DFT results

| crystal | system | method | remark | absolute value of the vacuum-level step across it [V] | thickness between the outermost atomic planes [angstrom] |
|---|---|---|---|---|---|
| an SnS-type monolayer of SiSe | second-lowest form kept from a search in a 2×2 cell, on the polar form's lattice, space group P21/m | r²SCAN+rVV10 | not checked against measurements; only roughly relaxed, and may have returned to the polar or another known form | 0.00 | 2.98 |